Crystal	System	Method	Remark	N 2p component of the MO hosting the attached electron after geometry relaxation of the anion [%]	O 2p component of the MO hosting the attached electron after geometry relaxation of the anion [%]	Co 3d component of the MO hosting the attached electron after geometry relaxation of the anion [%]	Root-mean-square (RMS) radius of the orbital occupied by the extra electron in the geometry-optimized anion [Å]
gaseous Co(C2Me2)(CO)2(NO)	name: (2-butyne)dicarbonyl(nitrosyl)cobalt	ωB97M-V//ωB97X-D3(BJ)	spin-contaminated	55	30	10	1.4